Simulation summary

Ca6Pt3Ag [P21/m, monoclinic] was studied in r2SCAN, where its average volume per atom equals 27.1 Å³/atom. Within r2SCAN, Gd3MnGaS7 [P63, hexagonal] is found to have an average volume per atom of 21.2 Å³/atom.